DFT results

r2SCAN+rVV10 run on SiOCH, modeled as methylated amorphous SiO2 with 2.8 Si-CH3 and 1.4 OH per nm², bis(ethylcyclopentadienyl)ruthenium adsorbed on a full inhibitor layer of benzoic acid (bound by PhCOOH + OH* → C7H5O2* + H2O; 0.7 per nm²), simulation cell cross-section 1.45 nm² (remark: one patch of a glass that a learned potential made; the slab may have a lower form) finished: shortest adsorbate–surface H–O distance (H of the adsorbate, O of the surface) = 2.45 Å, height of the precursor's Ru relative to the undisturbed layer's topmost non-H atom = 0.1 Å, Q_Bader(adsorbate) = 0.00 e